Task: estimate the r2SCAN+rVV10 result for Ba₂Se₃ [Cmc2₁].
Answer: lattice vibrational free energy at 50 K 17 meV/atom, lattice vibrational free energy at 100 K 8 meV/atom, lattice vibrational free energy at 200 K -23 meV/atom, lattice vibrational free energy at 298 K -66 meV/atom, lattice vibrational free energy at 600 K -242 meV/atom and lattice vibrational free energy at 1000 K -537 meV/atom

Task: estimate the HSE06 with spin–orbit coupling result for holes in Na₃B₃O₄(OH)₄ [Cc] (remark: The holes are so heavy that they may hop rather than move in bands, which the calculation assumes).
Answer: thermopower at 600 K for a doping level of 1e+18 cm⁻³ 826 μV K⁻¹, thermopower at 600 K for a doping level of 1e+19 cm⁻³ 628 μV K⁻¹, thermopower at 600 K for a doping level of 1e+20 cm⁻³ 429 μV K⁻¹ and thermopower at 600 K for a doping level of 1e+21 cm⁻³ 228 μV K⁻¹

Task: estimate the r2SCAN with spin–orbit coupling result for AlSiS [R-3m] (remark: The undoped crystal's own electrons and holes change the coefficient by 10 μV/K or more up to 10¹⁸ per cm³ at 900 K, and the second set's often at heavier doping and lower temperature too. Those values hang on the gap, and on giving electrons and holes the same relaxation time. r2SCAN usually makes a gap too narrow. HSE06 gives these bands a gap of 1.47 eV).
Answer: intrinsic S at T = 600 K (DOS scattering model) 402 μV K⁻¹ and intrinsic S at T = 900 K (DOS scattering model) 328 μV K⁻¹

Task: estimate the r2SCAN with spin–orbit coupling result for electrons in C₁₀H₁₆Ag₂I₄N₄ [P-1].
Answer: thermopower at 300 K for a doping level of 1e+18 cm⁻³ -598 μV K⁻¹, thermopower at 300 K for a doping level of 1e+19 cm⁻³ -400 μV K⁻¹, thermopower at 300 K for a doping level of 1e+20 cm⁻³ -212 μV K⁻¹ and thermopower at 300 K for a doping level of 1e+21 cm⁻³ -60 μV K⁻¹

Q: What does r2SCAN with spin–orbit coupling give for ZnIn₄P₄S [R3m] (remark: The undoped crystal's own electrons and holes change the coefficient by 10 μV/K or more up to 10¹⁸ per cm³ at 900 K, and the second set's often at heavier doping and lower temperature too. Those values hang on the gap, and on giving electrons and holes the same relaxation time. r2SCAN usually makes a gap too narrow. HSE06 gives these bands a gap of 1.36 eV)?
A: The undoped electrical conductivity over relaxation time along the a axis at 600 K is 0.00026 ×10¹⁸ per Ω m s, the undoped electrical conductivity over relaxation time along the a axis at 900 K is 0.011 ×10¹⁸ per Ω m s, the σc/τ (undoped, 600 K) is 0.00022 ×10¹⁸ per Ω m s and the σc/τ (undoped, 900 K) is 0.0091 ×10¹⁸ per Ω m s.

Q: What does DFT (r2SCAN) give for Sr₅Si₂N₆ [C2/c]?
A: The high-frequency dielectric constant is 4.94, the vibrational part of the static dielectric constant is 15.2, the index of refraction is 2.22, the birefringence magnitude is 0.032, the normal-incidence reflectivity from ε∞ is 0.144 and the electronic polarizability αe is 29.2 Å³ per formula unit.

Q: What does DFT (r2SCAN) give for Sr2CaF6 [Immm]?
A: The static dielectric constant ε0 is 7.0.

Task: estimate the DFT (r2SCAN) result for CuBeGaSe₃ [Cm].
Answer: C44 45.1 GPa, C55 41.2 GPa, C66 29.5 GPa, C15 -1.9 GPa, C25 -10.5 GPa and C35 15.6 GPa

Task: estimate the r2SCAN with spin–orbit coupling result for Ga5As2PS3 [Pmm2].
Answer: intrinsic Seebeck coefficient at 900 K -522 μV K⁻¹

Task: estimate the DFT (r2SCAN) result for YScO₂Se [P2₁/m].
Answer: static dielectric constant ε0 17.2

Q: What does DFT (r2SCAN) give for RuO2F [Pnna] (at 300 K)?
A: The cubic-to-harmonic force ratio in percent at classical thermal displacements is 17, the percent of heat-carrying phonon scattering due to four-phonon processes is 13 and the percentage contribution of tunneling to thermal conductivity is 3.

Q: What does hybrid DFT (HSE06) give for CaAl₂Cl₈ [I4₁/acd]?
A: The high-frequency dielectric constant is 2.47, the index of refraction is 1.57, the birefringence magnitude is 0.002, the normal-incidence reflectivity from ε∞ is 0.049 and the electronic polarizability αe is 24.2 Å³ per formula unit.

Q: What does DFT (r2SCAN) give for BaRh2SnAs [I4mm]?
A: The density of states at the Fermi energy including spin-orbit interaction is 0.44 per eV per atom.

Q: What does r2SCAN+U give for double perovskite La₂FeCrO₆ [P2₁/c]?
A: The lattice vibrational free energy at 50 K is 59 meV/atom, the lattice vibrational free energy at 100 K is 58 meV/atom, the lattice vibrational free energy at 200 K is 48 meV/atom, the lattice vibrational free energy at 298 K is 30 meV/atom, the lattice vibrational free energy at 600 K is -62 meV/atom and the lattice vibrational free energy at 1000 K is -240 meV/atom.

Q: What does DFT (r2SCAN) give for NaCaAsO₄ [Pnma] (T/K = 300)?
A: The phonon thermal conductivity along the a axis is 3.1 W m⁻¹ K⁻¹, the lattice thermal conductivity κl in the b direction is 4.2 W m⁻¹ K⁻¹ and the lattice thermal conductivity along the c axis is 3.8 W m⁻¹ K⁻¹.

Task: estimate the DFT (r2SCAN) result for Mg₂Ta₂O₇ [P-1].
Answer: specific heat cv at 298 K 0.387 J g⁻¹ K⁻¹